| compound | system | theory | remark | result |
|---|---|---|---|---|
| clean W(110) surface | reaction C6H18NSi2* → CH2* + C5H16NSi2* at a full inhibitor layer of hexamethyldisilazane (bound by SiMe3(NHSiMe3) → Si2C6H18N* + ½ H2; 2.0 per nm²), 1.48 nm² supercell | transition-state theory on rev-vdW-DF2//r²SCAN+rVV10 | r2SCAN+rVV10 missed its lab check on layers' densities and losses; some of the layer's molecules broke further as it was packed; with estimated vibrations | Arrhenius activation energy of the forward reaction (250 °C) 0.16 eV; log10 of the rate constant of the forward reaction in s⁻¹ (250 °C) 11.2; log10 of the forward rate per site in s⁻¹, ignoring the reverse reaction (250 °C) 11.2 |
| clean Co(0001) surface | reaction CoCp(CO)2 → Co(CO)2* + C5H5* (CoCp(CO)2 = dicarbonyl(cyclopentadienyl)cobalt) at a full inhibitor layer of acetylacetone (enol) (bound by Hacac → C5H7O2* + ½ H2; 2.7 per nm²), 1.47 nm² surface unit cell, gas-phase pressure of 10 Pa | transition-state theory on optB88-vdW//r²SCAN+rVV10 | not checked against measurements; a higher saddle may lie on the way; an unconfirmed saddle; the inhibitors move aside, over an unknown barrier; with estimated vibrations | log10 of the rate constant of the reaction from the adsorbed state in s⁻¹ (250 °C) -11.6 |